formula, space group, system, theory, result, observed
hexagonal NbSTe, "P-6m2, hexagonal", under +3.6% shear between [1-100] and [0001], optB88-vdW, density of states within about 0.2 eV of the Fermi energy 1.106 states/eV per atom, -
monoclinic MnFeCoNi intermetallic, "P2/m, monoclinic", "biaxially strained by -2.25% in the (001) plane, cell otherwise fixed", DFT (LDA), total magnetic moment per atom 1.21 μB/atom, "unstrained MnFeCoNi (fcc, Fm-3m): saturation moment per atom = 0.19 μB (as-cast, not at 0 K)"
ZrSi3O8, P3, at 1.5 GPa, WC, electron band mass 2.43 m_0, -
trigonal Zr5HfCN5, "P3m1, trigonal", +3% uniaxial strain parallel to [1-100], DFT-PBEsol, mean atomic volume 12.1 Å³ per atom, -
monoclinic Pb8S7Se, "P2/m, monoclinic", -1.5% biaxial strain parallel to (001), DFT-PBEsol, mean atomic volume 25.7 Å³ per atom, -
rhombohedral CuSbTe2, "R3m, rhombohedral", -, PET-OMAD-S (machine-learned potential), second-order elastic constant C11 49.04 GPa; second-order elastic constant C12 41.92 GPa; second-order elastic constant C13 38.30 GPa; second-order elastic constant C33 63.99 GPa; second-order elastic constant C44 -18.11 GPa, -
4H-ZnS, "P6_3mc, hexagonal", initial symmetry P63mc, MACE-MPA-0 (machine-learned potential), structural energy difference relative to the Cm form 0.61 meV/atom, -
antifluorite Rb2S, Fm-3m, -, GW (G₀W₀@LDA), computed bandgap energy 3.48 eV, -